r2SCAN gives the (110) surface of tetragonal Nb2Ti2CN3 (space group No. 123) (thickness t = 8.6 Å) a workfunction of 3.02 eV.

MACE-MPA-0 (machine-learned potential) predicts that tetragonal NbZr2Hf2N5 (space group No. 107) has a V/N of 11.8 Å³/atom.